## KNaPdH4 (I-4m2)
DFT (PBE) results
remark: doubtful: it includes the strain energy of another functional's geometry
excess enthalpy over a mechanical mixture of I4/mmm Na₂PdH₄ and I4/mmm K₂PdH₄: 27.25 meV atom⁻¹